Calculations on Mn at the Σ5 (001) twist grain boundary in fcc Rh (substituted for the most compressed Rh atom, one solute atom per 0.72 nm² of grain boundary) with DFT-r2SCAN (remark: this method missed its lab check) yield a segregation energy from a substitutional site in bulk Rh (negative if bound) of -0.04 eV.